DFT results

compound  space group  case  method  remark  shortest Ga–Sb bond at the Sb dislocation core [angstrom]  maximum Ga–Sb bond length at the Sb core [angstrom]  Sb–Sb bond distance in the Sb core [angstrom]
gallium(III) antimonide  F4̄3m  non-dissociated 60° dislocation, Burgers vector 1/2⟨110⟩, line along ⟨110⟩, glide plane (111), core structure: glide set, with a 5/7 ring and a single period, dipole array with cores 21 Å apart  DFT-r2SCAN  not checked against measurements  2.58  2.86  2.86